| crystal | case | functional | remark | net Co growth per cycle (200 °C) [atoms/nm²] | net Si growth per cycle (200 °C) [atoms/nm²] |
|---|---|---|---|---|---|
| Co(tmeda)Cl2/SiHCl3/H2 thermal ALD process for CoSi on Co/Si-terminated CoSi(100) | doses: 10 Pa for 2 s then 100 Pa for 10 s then 100 Pa for 10 s, with 5 s purges, tmeda: tetramethylethylenediamine | a mean-field microkinetic model on rev-vdW-DF2 (worse than guessing on published processes) | this model missed its lab check; growth from the precursor alone may be false; the precursor already loosens a ligand as it lands; the model has no sink for the precursor's carbon, so any that stays limits growth; some by-products' volatility is assumed; self-limited growth | 3.6 | 3.6 |
| Co(Me-AMD)2/SiH2Cl2 thermal ALD process for CoSi2 on Si-terminated CoSi2(111) | doses: 10 Pa for 2 s then 100 Pa for 10 s, with 5 s purges, Me-amd: N,N'-dimethylacetamidinate | a mean-field microkinetic model on optB88-vdW//rev-vdW-DF2 (worse than guessing on published processes) | this model missed its lab check; growth from the precursor alone may be false; the precursor already loosens a ligand as it lands; the model has no sink for the precursor's carbon, so any that stays limits growth; saturation is unsure, as dense layers rebuild the surface; no growth of CoSi2, with solid C favoured; that may be false, as this functional puts deposition too far uphill; not yet steady | 0.025 | 0.0079 |